DFT results

At the r2SCAN level, In₃YLa₂S₆ (C2/m) ((010)-plane biaxial strain: +2.25%) shows a direction-averaged hole mass m_h (harmonic mean) of 0.387 m_0, a ΔE vs. the undeformed cell of 6.923 meV per atom and a mean biaxial stress (tension positive) of 1.772 GPa. According to TASK, 1T-Gd₂CCl₂ (P-3m1) (remark: doubtful) has a direction-averaged hole mass m_h (harmonic mean) of 1.223 m_0. At the LDA+SOC level, Au₂Se (Pn-3m) shows a direction-averaged hole mass m_h (harmonic mean) of 0.562 m_0. At the PBEsol level, Zn₂OCl₂ (Fddd) (uniaxial strain ε = +1% along [001]) (remark: doubtful) shows a direction-averaged hole mass m_h (harmonic mean) of 1.242 m_0.